Simulation summary

According to CCSD(T)//ωB97X-D3(BJ), the gas-phase ion-pair dissociation e⁻ + TiF2Cl2 → TiFCl2⁺ + F⁻ + e⁻ (remark: not checked against measurements; some of this molecule's thresholds have a large triples correction) has an E_th (thermochemical, 0 K) of 11.32 eV.
According to B2GP-PLYP-D3(BJ)//ωB97X-D3(BJ), the gas-phase dissociative ionization e⁻ + Si(iPr)F2 → SiF2⁺ + iPr + 2 e⁻ (remark: not checked against measurements) has an E_th (thermochemical, 0 K) of 12.13 eV.